According to r2SCAN, ordered Cs0.25Rb0.75SnBi (Cm) has a mean separation ⟨d⟩ between cesium and its 16 closest neighbors of 4.358 Å and a mean separation ⟨d⟩ between rubidium and its 16 closest neighbors of 4.324 Å.